1. monoclinic PbThO3 in P21/m: r2SCAN mass per unit volume 9.13 g/cm3, decomposition energy (negative if stable) 74 meV per atom, cohesive energy 6.40 eV/atom
2. orthorhombic LaRu3Si2 in Cccm: r2SCAN mass per unit volume 8.35 g/cm3, decomposition energy (negative if stable) 99 meV per atom, cohesive energy 6.05 eV/atom, DOS at E_F 0.63 per eV per atom